Formula & Case & Method & Remark & Thermochemical threshold energy at 0 K [eV] \\
\hline
gas-phase dissociative electron attachment e⁻ + ZnH(SMe) → ZnH + SMe⁻ & - & r²SCAN-D4//ωB97X-D3(BJ) & not checked against measurements & 1.56 \\
the gas-phase dissociative ionization e⁻ + FeCp(SiH3)(CO) → Fe(SiH3)(CO)⁺ + Cp + 2 e⁻ & - & r²SCAN-D4//ωB97X-D3(BJ) & not checked against measurements; a ground state's spin is unsure & 11.15 \\
electron-attachment-induced ligand dissociation of gaseous BF$_{3}$(thf) into BF$_{3}$⁻ and THF & thf: tetrahydrofuran & ωB97M-V//ωB97X-D3(BJ) & not checked against measurements & 1.32 \\
gas-phase dissociative electron attachment e⁻ + MoCp2(NH2) → MoCp2⁻ + NH2 & - & B2GP-PLYP-D3(BJ)//ωB97X-D3(BJ) & not checked against measurements & 1.70 \\